- 3R-MoS2 (R3m), Na on Mo's site: hybrid DFT (HSE06) (remark: a charge may not be stable) ε(2-/3-) − E$_v$ 1.25 eV, E$_c$ − ε(2-/3-) 0.09 eV
- isolated neutral He–Cl atom pair, lowest state found, impact parameter b = 0, vs. E$_{cm}$: scalar-relativistic LDA (remark: not checked against measurements) apsis of the collision at 1000 eV 0.183 Å, apsis of the collision at 3000 eV 0.0928 Å
- ligand substitution [Ru(H$_2$O)$_6$]²⁺ + NO$_3$⁻ ⇄ [Ru(NO$_3$)(H$_2$O)$_5$]⁺ + H$_2$O in aqueous medium, ligand, in any protonation state: nitrate: ωB97M-V/SMD//B3LYP-D4 with 12 explicit outer waters (remark: this method missed its lab check; the method's mean absolute error on like measurements is 1.8 log units; a structure keeps a stray imaginary mode) log10 of the complex formation constant at 25 °C 2.9, standard-state reaction Gibbs free energy (25 °C) -16.6 kJ mol⁻¹
- Si(100)-(2×1) with two H atoms per dimer, one at each end, Cl atom (in BCl2; bonded to B; one of 2 alike) of the adsorbed product of the step Si-H* + BCl3 → Si-BCl2* + HCl, 0.85 nm⁻² coverage: r²SCAN+rVV10 (remark: the product may have lower forms) Cl-B bond distance 1.75 Å, height along the surface normal, measured from the adsorbate-free slab's topmost heavy atom 3.0 Å
- wurtzite GaN with 8.33% Lu on the cation sublattice, (0001) film, +2% biaxial strain, one Ga$_{44}$Lu$_4$N$_{48}$ SQS: r²SCAN+rVV10 Ga effective coordination number 4.0, mean interatomic distance from Ga to its bonded neighbors 1.969 Å, Lu effective coordination number 4.0, mean interatomic distance from Lu to its bonded neighbors 2.168 Å, N effective coordination number 3.9, mean interatomic distance from N to its bonded neighbors 1.978 Å
- freestanding (110)-oriented tetragonal HfO$_2$ (P42/nmc) thin film with a thickness of 2 cation layers, lattice allowed to relax in the film plane, symmetry kept fixed, areas evaluated as cut, nothing adsorbed, axes of the 3.6 × 3.6 × 5.2 Å cell: HSE06 on r²SCAN+rVV10 geometries (remark: not checked against measurements; the film left that phase as it relaxed, and what it became depends on the search; the k-mesh can miss a band edge) VBM depth below the mean vacuum level of the two faces 6.66 eV, electron affinity averaged over both surfaces 3.17 eV, calculated band-gap energy (counting any surface states) 3.49 eV
- unsupported ($\bar{1}$11) nanosheet comprising 2 cationic layers of m-ZrO$_2$ (P21/c), H$_2$O coverage of 4 per 44 Å² on each side: r²SCAN+rVV10 (remark: the same calculation in HSE06 missed its lab check; some molecules are loosely bound and turn easily; sensitive to the arrangement of H; the k-mesh can miss a band edge) ionisation potential from the bulk valence band maximum averaged over the two faces 5.53 eV
- polar o-phase (Pca21) Hf$_{0.5}$Zr$_{0.5}$O$_2$ (101) film with 8 layers of metal ions and vacuum on both sides, polar axis c, Hf and Zr in alternate planes, with 1 × (O replaced by N on the positive face and H⁺ added on the negative face) per 37 Å² cell: r²SCAN+rVV10 (remark: not checked against measurements) ⟨d$_M$–O⟩ for μ_2-O at the negative polar surface 1.98 Å, mean Bader charge on O atoms coordinated to 2 cations on the negatively poled surface -1.24 e, ⟨d$_M$–O⟩ for μ_3-O at the negative polar surface 2.15 Å, mean Bader charge on O atoms coordinated to 3 cations on the negatively poled surface -1.32 e, average bond length of OH coordinated to 2 cations on the negatively polarized surface 2.23 Å, mean q$_{Bader}$ of OH bound to 2 cations (P− surface) -0.71 e
- a rearranged form of bare β-Ga2O3(010), after adsorbing 5.1 HCl per nm², 1.37 nm² cell: r²SCAN+rVV10 (remark: a rebuilt layer, which a real surface needn't reach) vacuum-level shift ΔE$_{vac}$ from the unmodified surface, with the slab-interior potential as reference -0.31 eV
- SiO$_2$(101) surface (α-cristobalite) bearing 4.9 OH/nm² as single silanols, reaction O-Zr(C5H5)(NMe2)2* + H2O → O-Zr(C5H5)(NMe2)(OH)* + HNMe2 (co-reactant's ligand exchange; following O-H* + ZrCp(NMe2)3 → O-Zr(C5H5)(NMe2)2* + HNMe2; the grafted Zr is bonded to one O of the surface), 1.63 nm² simulation cell: HSE06-D3(BJ)//r²SCAN+rVV10 (remark: r2SCAN+rVV10 missed its lab check on barriers; a barrierless path may exist) activation barrier relative to the adsorbed state 0.36 eV, TS energy vs. separated reactants -0.34 eV, reverse barrier from the adsorbed products 0.57 eV, overall kinetic barrier for reaction and desorption (largest cumulative climb between any state and a later one) 0.36 eV
- glassy InGaZnO$_4$, Ga atom (bonded to 4 O; 3.45 Å from the defect) at an O vacancy holding one H (charge -1; as H on metal; the missing O was bonded to 3 In; nearest metals In at 1.9 Å, In at 2.0 Å, In at 2.2 Å, Zn at 3.0 Å and In at 3.1 Å): DFT (r2SCAN) (remark: not checked against measurements; a learned potential made the glass; it may ionize in a larger cell; metals trap two of the electrons, and in HSE06 such forms are almost never as stable as charge +1; without the cell's charged background, about 0.2 eV higher per unit of positive charge; with the core hole its sign may differ) initial-state chemical shift of the Ga 1s binding energy from its mean in the defect-free film -0.06 eV, Ga 1s binding energy shift in the initial-state approximation, relative to the same atom without the defect -0.10 eV
- decomposition of surface-bound CH$_3$CO to surface-bound CH$_3$C and oxygen adatom on Mo(111): rev-vdW-DF2 (remark: not checked against measurements) Δ$_r$E for separately adsorbed species -1.35 eV
- Ru at the Rh/SiO$_2$ coincidence phase boundary, (111) plane of Rh against the O-terminated (0001) plane of α-quartz SiO$_2$, most favorable segregation site, 1 solute per 0.81 nm², supercell with 13:4 surface cells, rotation angle 13.9°, in-plane strains in SiO$_2$ of -1.5% and -1.5%: DFT (r2SCAN) (remark: an idealized interface, with no sites tried inside the SiO2) distance from the Ru solute to the nearest O atom 1.93 Å, distance from the Ru solute to the nearest Rh atom 2.58 Å, Bader charge on the Ru solute atom 0.57 e, Hirshfeld spin moment of the Ru solute 0.00 μB, Ru solute Voronoi volume 12.4 Å³
- bare (0001)-oriented α-Al$_2$O$_3$ substrate, ordered monolayer of the thiol C8H18S (R-SH → RS* + H*, R = octyl, H* on a surface anion), 5.11 molecules/nm², 1 per cell: rev-vdW-DF2 (remark: this kind of calculation missed its lab check) height of the monolayer's topmost atom above that of the uncoated surface, excluding hydrogen atoms 11.4 Å
- the reaction CH2C(CH)CH2* → CH2C(C)CH2* + H* on Ru(0001): optB88-vdW//rev-vdW-DF2 (remark: the same calculation in rev-vdW-DF2 missed its lab check) E$_a$ from the adsorbed reactant 0.30 eV
- H-passivated Si$_{0.5}$Ge$_{0.5}$(001)-(2×1) strained to the Si lattice constant (−2.0%), reaction PH3(g) + H* → PH2* + H2(g) (exchange with a surface group; the two bonds swap partners) at a surface Si atom, 2.36 nm² simulation cell: transition-state theory on r²SCAN+rVV10 (remark: not checked against measurements; one random arrangement of the alloy) base-10 logarithm of the per-site rate (s⁻¹, per free site) of barrier crossing from the gas at 1 Torr and 400 °C -11.3, base-10 logarithm of the per-site rate (s⁻¹, per free site) of barrier crossing from the gas at 1 Torr and 600 °C -7.9, base-10 logarithm of the per-site rate (s⁻¹, per free site) of barrier crossing from the gas at 1 Torr and 800 °C -5.8, base-10 logarithm of the per-site rate (s⁻¹, per free site) of barrier crossing from the gas at 1 Torr and 1000 °C -4.3
- Rh$_{65}$O$_{35}$ as a non-crystalline solid, melt-quenched, static structure: PBEsol + Kubo-Greenwood (remark: the same calculation in r2SCAN missed its lab check on glasses; a learned potential made the glass) ρ$_{res}$ 142 μΩ cm
- bare NiSi(010), in the setting Pnma, whose b is the shortest axis, F atom (in CH2F; bonded to C) of reacted CH2F2 (split into CH2F (on Si) and F (on Si)), coverage 0.89 per nm²: r²SCAN on r²SCAN+rVV10 geometries (remark: the thin slab distorts; the surface is metastable, as it has a lower form; other products may be lower) F Bader charge (ground state) -0.67 e, q$_{Bader}$(F) with the core hole (hole charge included) 0.02 e, adsorbate Bader electron gain in the core-hole state (overstates charge transfer) 0.42
- the sublimation 1/2 Ga2(C5H10N)2H4(s) → GaC5H12N(g) (C5H10N has SMILES C1CC[N-]CC1), molecular crystal, space group P21/c, 2 formula units per primitive cell: PBE0-D4//rev-vdW-DF2 (remark: the same calculation in rev-vdW-DF2 missed its lab check on differences between like compounds) magnitude of the static lattice energy (vibrations neglected) 152.4 kJ mol⁻¹, solid-to-gas enthalpy change at 298 K 146.5 kJ mol⁻¹
- gaseous Al(OSi(NH2)3)(CH3)2: ωB97X-D3(BJ) electric dipole magnitude 4.28 D
- SrTiO$_3$ in its perovskite form, (111) film clamped to the lattice of BaSnO3, space group Cc, pseudocubic axes a ≤ b ≤ c, single domain at 0 K and fixed strain: r²SCAN+rVV10 with PBEsol's Born charges and ε∞ (remark: this method missed its lab check; the cell is polar, so this may be a frozen ferroelectric's response; r2SCAN+rVV10 missed a lab check of how strain shifts anatase's soft mode; omits the quantum motion that keeps real SrTiO3 non-polar) out-of-plane induced polarization at 1 MV/cm (softer sense) 2.82 μC cm⁻², dielectric energy storage density under 1 MV/cm perpendicular to the film for the softer field sign 1.40 J/cm³
- non-crystalline In–Ga–Zn oxide with [In]:[Ga]:[Zn] = 1:3:2, Ga atom (bonded to 4 O; to 5 O without the defect; 2.32 Å from the defect) at an O vacancy (charge +2; the missing O was bonded to 3 Ga; nearest metals Ga at 2.3 Å, Ga at 2.6 Å, Ga at 2.8 Å, Ga at 2.8 Å and Zn at 2.9 Å): LAK on r²SCAN geometries (remark: such values missed their lab check; a learned potential made the glass) NQCC C_Q for Ga-71 21.8 MHz
- first transition state in the aqueous cleavage of the Al-O bond of [Al(OH)3-OSi(OH)3]⁻ (a cluster model of a silicate of Al) by H3PO4, 3 further explicit waters, etchant at 1 mol/L, a path on which the metal first binds the new group; at this point: Al-O forms: ωB97M-V/SMD//B3LYP-D4 Al(central)–O(leaving) Wiberg index 0.57, intrinsic atomic orbital (IAO) charge on the Al center 1.50 e, IAO partial charge of the leaving oxygen atom -1.07 e, Al-O Wiberg bond order (forming bond) 0.15
- β-Si$_3$N$_4$(0001) with 6.0 NH$_2$/nm² and 6.0 NH/nm², band of the umbrella of CH3 bonded to N (4 modes per cell) at the reacting site after the step N-H* + HfCp(NMe2)3 → N-Hf(C5H5)(NMe2)2* + HNMe2, slab model with a cell area of 1.5 nm²: r²SCAN+rVV10 (remark: such values missed their lab check in r2SCAN+rVV10; the product may have lower forms) harmonic wavenumber of the lowest mode in the band 1419 cm-1, maximum harmonic wavenumber among the band's modes 1447 cm-1
- aluminium antimonide, Cu-for-Al substitution (Cu$_{\mathrm{Al}}$), defect charge -2, concentration 1e20 cm⁻³, carrier-phonon scattering not included: PBEsol (partly with r²SCAN force constants) + T-matrix and Boltzmann transport (remark: the same calculation in r2SCAN missed its lab check on dopants that give free carriers; the defect's scattering is probably a little low) average rate of phonon scattering by defects at 0.5 THz 0.030 ns⁻¹, average rate of phonon scattering by defects at 1 THz 1.1 ns⁻¹, average rate of phonon scattering by defects at 1.5 THz 27 ns⁻¹, average rate of phonon scattering by defects at 2 THz 33 ns⁻¹, average rate of phonon scattering by defects at 3 THz 9.4 ns⁻¹
- gas-phase reaction e + Hf(GeH$_3$)Cl$_3$ → Hf(GeH$_3$)Cl$_2$ + Cl⁺ + 2e: B2GP-PLYP-D3(BJ)//ωB97X-D3(BJ) (remark: not checked against measurements) thermodynamic energy threshold E$_{thr}$ at 0 K 18.35 eV
- N on O's site in amorphous Ga-Zn oxide (Ga:Zn = 2:1), at an O site originally bonded to Ga at 1.84 Å, Ga at 1.86 Å, Ga at 1.87 Å: HSE06 (relaxed in HSE06) (remark: a learned potential made the glass; not checked against measurements, and a related check on crystals missed; one site in one model) E$_c$ − ε(+/0) 1.52 eV, E$_c$ − ε(0/-) 1.71 eV, ε(+/-) − E$_v$ 1.73 eV, ε(+/0) − E$_v$ 1.83 eV, ε(0/-) − E$_v$ 1.64 eV
- gaseous B(OEt), name: ethoxoboron: ωB97M-V//ωB97X-D3(BJ) weight of B-centered 2s orbitals in the vertical-ionization hole orbital 66 %, weight of B-centered 2p orbitals in the vertical-ionization hole orbital 23 %, hole-orbital RMS radius (vertical ionisation) 1.3 Å
- Al(CH$_3$)Cl on the γ-TiAl(110) surface terminated by Al: optB88-vdW//rev-vdW-DF2 (remark: the same calculation in rev-vdW-DF2 missed its lab check) E$_f$ (vs. Al(s), CH$_4$(g), HCl(g), H$_2$(g)) -1.90 eV
- wolfram, Ge–vacancy complex (Ge$_{\mathrm{W}}$–V$_{\mathrm{W}}$), most stable configuration on the diffusion path: RPBE (remark: the same calculation in PBEsol missed its lab check) relaxation volume ΔV$_{rel}$ -6.4 Å³
- an adlayer of EtCp on Ir(111), 1.03 nm² cell: optB88-vdW//rev-vdW-DF2 (remark: not checked against measurements) adlayer formation energy per adsorbate at 1.0/nm², with gaseous CH$_4$ and H$_2$ as reference states 4.76 eV, adlayer formation energy per adsorbate at 1.9/nm², with gaseous CH$_4$ and H$_2$ as reference states 4.91 eV, adlayer formation energy per adsorbate at 2.9/nm², with gaseous CH$_4$ and H$_2$ as reference states 5.21 eV
- polar orthorhombic (Pca21) HfO2 with Ce on 6.25% of the cation sites, clamped to the polar phase's (001) plane at -2% biaxial strain, in its own lowest orientation, one quasi-random Hf30Ce2O64 cell: DFT-PBEsol (remark: not checked against measurements) minimum pseudocubic lattice parameter 4.944 Å, intermediate pseudocubic lattice parameter 5.142 Å, longest pseudocubic lattice parameter 5.267 Å